Computed values

Crystal & Space group & Method & Calculated band-gap energy [eV] \\
\hline
orthorhombic LiMnGeO$_{4}$ & Imma & r²SCAN+U & 1.39 \\
orthorhombic Na$_{2}$RaCl$_{4}$ & Cmcm & r²SCAN+rVV10 & 5.65 \\
monoclinic Zn$_{2}$GaAsO$_{6}$ & C2/c & HSE06 & 3.92 \\
trigonal MgMnTeO$_{6}$ & P$\bar{3}$1c & HSE06 & 3.99 \\
orthorhombic Zr$_{3}$PdZn$_{3}$ & Imm2 & r²SCAN & 0.00 \\
triclinic Ni$_{2}$Ru$_{2}$Rh$_{7}$ & P$\bar{1}$ & r²SCAN & 0.00 \\
orthorhombic Ba$_{4}$Ti$_{3}$O$_{10}$ & Fmm2 & HSE06 & 3.84 \\
Y2Mg3Au4 & P-3m1 & r²SCAN & 0.00 \\
Cs3Li2I5 & Imm2 & HSE06 & 4.78 \\
tetragonal Cs$_{2}$TlIBr$_{2}$ & I4/mmm & HSE06 & 3.53 \\
Tl₂US₂F₂ & C2/m & HSE06 & 1.72 \\
CuMn5O12 & C2/m & HSE06 & 1.38 \\